Calculated properties

crystal  symmetry  system  theory  strain energy [meV atom⁻¹]  direction-averaged in-plane stress σ_ip (positive for tension) [GPa]
In2Ga2AlAs5  Imm2  +2.4% biaxial strain in the (001) plane  DFT (PBEsol)  7.728  2.052